NaCdFe2F9 [C2/c] by PBE+U → formation energy from the elements -2.67 eV atom⁻¹
CaZrAg₂Pb₂ [P6̄2m] by PW91 (remark: doubtful: it includes the strain energy of another functional's geometry) → formation energy from the elements -0.20 eV atom⁻¹
CrTaC₂ [P4/mmm] by PET-OMat-S (machine-learned potential) → formation energy from the elements -0.18 eV atom⁻¹
Sn4SiSe10 [P-3m1] by rVV10 (remark: doubtful: it includes the strain energy of another functional's geometry) → formation energy from the elements -0.24 eV atom⁻¹
KLaRu2Se6 [P4/mmm] by DFT (r2SCAN) (remark: doubtful: it includes the strain energy of another functional's geometry) → formation energy from the elements -0.74 eV atom⁻¹
GeSi₄C₅ [I4̄m2] by AM05 (remark: doubtful: it includes the strain energy of another functional's geometry) → formation energy from the elements -0.13 eV atom⁻¹
Cs₂K₄Co₂O₅ [P4₂/mnm] by PBE+U → formation energy from the elements -1.44 eV atom⁻¹
BiGaPSb [Pmm2] by PET-OMAD-S (machine-learned potential) → formation energy from the elements 0.08 eV atom⁻¹